DFT results

formula	space group	system	method	substitution energy [eV]
molybdenum diphosphide	Cmc2<sub>1</sub>, no. 36	Zr dopant on a Mo site (Zr<sub>Mo</sub>), 1 in 12	PET-OMAD-S (machine-learned potential)	-0.36